First-principles data

cubic PTO [Pm3̄m], starting symmetry: Pmmm | PBEsol0 (remark: doubtful: it includes the strain energy of another functional's geometry) | ΔE (vs. Pm3̄m phase) 0.04 meV per atom